DFT results

When Ba2LaTaO6 [R-3, No. 148] (at p = 6 GPa) is calculated with r²SCAN, the unit-cell parameter a is 6.086 Å, the unit cell dimension c is 14.53 Å, the ρ_calc is 7.383 g/cm^3, the mean nearest-neighbor separation is 2.159 Å and the average distance from the La site to its 6 nearest neighbors is 2.350 Å.
When Ti2TaNbNi2Ge10 [I4/mmm, No. 139] is calculated with SevenNet-l3i5 (machine-learned potential) (remark: without LO-TO splitting), the ω_max(Γ) is 284 cm^-1.
When MgMn4SeTe4 [R3m, No. 160] is calculated with HSE06, the net magnetic moment μ is 2.00 Bohr magnetons per atom.
When NiSnSe3 [C2/m, No. 12] is calculated with rev-vdW-DF2, the formation energy per atom is -0.22 eV atom⁻¹.
When FePd7 [Fm-3m, No. 225] (biaxially strained by +2.25% in the (110) plane, cell otherwise fixed) is calculated with LDA, the DOS near E_F (about ±0.2 eV) is 1.382 states/eV per atom, the electron spin polarization in an energy window around E_F is -28.81 %, the maximum site-projected spin moment is 3.330 μ_B, the magnetocrystalline anisotropy energy E_MCA (positive favors an easy axis) is -0.001 meV/atom, the K_MCA (> 0 for an easy axis) is -0.009 MJ/m³ and the atomic orbital magnetic moment (most magnetic element) is 0.078 μ_B.
When ZrMnO4 [P21/c, No. 14] (at p = 6 GPa) is calculated with r²SCAN, the longest center-to-vertex distance in the O coordination polyhedron is 2.116 Å and the relative volume variation is -2.650 %.
When Hg2Be3Se3Te2 [Cm, No. 8] (uniaxial strain ε = +2% along [010]) is calculated with GW (G0W0@r2SCAN), the computed lowest direct band-gap energy E_dir is 1.675 eV.
When Be8HfSc3 [Fmmm] is calculated with PBEsol+SOC, the mean atomic volume is 13.3 Å3/atom.